ordered CdS₀.₄Se₀.₆ (Cm), Al atom occupying a Cd lattice site (site 4 of 5), 1 of 15 replaced by MS2 (remark: doubtful: the moment doesn't fit the electron count, so bands are partly filled on this k-mesh) -> net magnetic moment of the simulation cell (spin only) 0.555 μB, largest on-site spin moment 0.035 μB
V₃Rh₇ (110) surface (C2/m), thickness t = 14.5 Å by HSE06 (remark: doubtful: it includes the strain energy of another functional's geometry) -> γ_surf 2.71 J/m²
Cs₂NiP₂S₆ (P2₁/c), neutral antisite P on the Ni sublattice, supercell size: 44 atoms by r²SCAN+rVV10 (remark: doubtful) -> computed largest Eg near the Fermi energy 0.612 eV
Ge₄Sb₂Te₇ (R3̄m), Cl atom occupying a Te lattice site (site 4 of 4), 1 of 28 replaced by HSE06 -> computed largest Eg near the Fermi energy 0.614 eV, computed highest occupied to lowest unoccupied eigenvalue gap 0.000 eV
Al₂InB₃P₃Sb₃ (P31m) by HSE06 -> polycrystalline transverse sound velocity 3.659 km s⁻¹, θD^el 443.9 K
AgZnInSe₃ (010) surface (Cm), thickness t = 4.1 Å by optB88-vdW -> VBM depth below vacuum 5.69 eV
Ga₂Al₅P₄As₃ (R3m), Si atom occupying a P lattice site (site 3 of 4), 1 of 16 replaced by r2SCAN -> substitution energy E_sub 2.73 eV
ordered GaP₀.₂₅As₀.₇₅ (P4̄m2), Ge atom occupying a P lattice site, 1 of 4 replaced by MACE-MPA-0+D3(BJ) (machine-learned potential) -> substitution energy E_sub 1.01 eV
CaB4O7 (Pmn21), Mg substituting for Ca, 1 in 4 by HSE06 -> unit-cell parameter a 10.61 angstrom, b 4.363 angstrom, c 4.184 angstrom, avg. dopant–NN distance (5 neighbors) 2.244 angstrom, per-atom volume change ΔV/V0 -0.131 %
ErCoIn₅ (P4/mmm), Cu atom occupying a Co lattice site, 1 of 4 replaced by r2SCAN -> largest on-site spin moment 2.697 μB
Ti₂NbZn₃ (P4/mmm) by r2SCAN -> cell volume per atom 15.4 Å^3/atom
CaBe₂P₂ (101̄1) surface (P3̄m1), thickness t = 8.7 Å by LDA (remark: doubtful: it includes the strain energy of another functional's geometry) -> γ_surf 0.66 J/m²
ordered CdS₀.₆₂₅Se₀.₁₂₅Te₀.₂₅ (Pmm2) by PBEsol (remark: doubtful) -> hole effective mass mh* harmonically averaged over directions 0.186 m_e
BaCaCdPBi (Cmc2₁) by SevenNet-0 (machine-learned potential) -> E_form -0.86 eV/atom
Sc₂Zn₂Sn (P4/mbm) by LDA (remark: doubtful) -> density of states N(E) averaged over approximately EF ± 0.2 eV 0.508 states/eV per atom
CoNi3Cu3 (R3m), (11-20) surface, 4.9 Å film by r2SCAN -> γ_surf 2.22 J/m²